Calculated properties

CsI₆NpV (P312) by r2SCAN+U+rVV10 -> site moments (Np) 3.83 μB, site moments (V) -2.70 μB
Mg₂TiZn₆ (P6/mmm) by r2SCAN meta-GGA -> site moments (Ti) 0.99 μB
InPu₃Rb₃S₈ (R3̄m) by r2SCAN+rVV10 -> site moments (Pu) 4.51 μB
Cr₂S₆TeTl₂ (C2/m) by r2SCAN meta-GGA -> site moments (Cr) 2.79 μB, site moments (Te) 0.05 μB
Ta4NbSe10 (R3m) by r2SCAN+rVV10 -> site moments (Nb) 0.55 μB
Mn₂Na₃NpS₆ (C2/m) by r2SCAN meta-GGA -> site moments (Mn) 4.13 μB, site moments (Np) 2.97 μB
PaRb₂S₆Sc₂ (C2/m) by r2SCAN+rVV10 -> site moments (Pa) 0.87 μB
CaFeP (P4/nmm) by r2SCAN+rVV10 -> site moments (Fe) 2.87 μB, site moments (P) 0.06 μB
Ag₂BaCa₄ (P2₁/m) by r2SCAN meta-GGA -> site moments (Ba) 0.03 μB
I₆Na₂PuTl (R3) by r2SCAN+rVV10 -> site moments (Pu) 4.93 μB
SrTiVO5 (C2/c) by r2SCAN+U -> site moments (Ti) 0.06 μB, site moments (V) 0.70 μB
Br₄Cl₂CoCs₂ (Immm) by r2SCAN+U+rVV10 -> site moments (Co) 2.03 μB, site moments (Br) -0.13 μB, site moments (Cl) -0.08 μB
Cu₂PaS₄Tl₂ (C2/m) by r2SCAN meta-GGA -> site moments (Pa) 0.71 μB
F₆MnPbZn (P3̄1c) by r2SCAN+U -> site moments (Mn) 4.26 μB
Mn₃Se₆Ti (R3) by r2SCAN meta-GGA -> site moments (Ti) 0.51 μB
Fe₃NiRh₁₂ (P4/mmm) by r2SCAN meta-GGA -> site moments (Ni) 1.01 μB